Calculated properties

Ti₃CuC (Pm3̄m, no. 221); r2SCAN meta-GGA; L* value 79; CIE a* -3; b* 6; C* (CIELAB color) 7
NdPd₂As₂ (I4/mmm, no. 139); r2SCAN meta-GGA; L* value 75; CIE a* 2; b* 3; C* (CIELAB color) 4
BaNi₂Si₂ (Cmcm, no. 63); r2SCAN meta-GGA; L* value 73; CIE a* 1; b* 5; C* (CIELAB color) 5
VCoRuAl (F-43m); r2SCAN meta-GGA; L* value 82; CIE a* -4; b* -1; C* (CIELAB color) 5
Sc₄Rh₂CuGa (R3̄m, no. 166); r2SCAN meta-GGA; L* value 64; CIE a* 9; b* -3; C* (CIELAB color) 10
NiRh₄Cu (P4/mmm, no. 123); r2SCAN meta-GGA; L* value 89; CIE a* 0.00; b* 1; C* (CIELAB color) 2
Mg₂AgGa₃ (Pmm2, no. 25); r2SCAN meta-GGA; L* value 92; CIE a* 0.00; b* 1; C* (CIELAB color) 1
antiperovskite Fe₃SnN; r2SCAN meta-GGA; L* value 78; CIE a* -3; b* -3; C* (CIELAB color) 5
CuIn5 (P4/mmm); r2SCAN meta-GGA; L* value 95; CIE a* 0.00; b* 0.00; C* (CIELAB color) 1
Dy₅Au₂Bi (I4/mcm, no. 140); r2SCAN meta-GGA; L* value 73; CIE a* 2; b* 8; C* (CIELAB color) 8
HfNi₂Pt (P4/mmm, no. 123); r2SCAN meta-GGA; L* value 82; CIE a* 0.00; b* 0.00; C* (CIELAB color) 0.00
Sr₂CaPd₆Pt₃ (R3̄m, no. 166); r2SCAN meta-GGA; L* value 80; CIE a* 0.00; b* 4; C* (CIELAB color) 4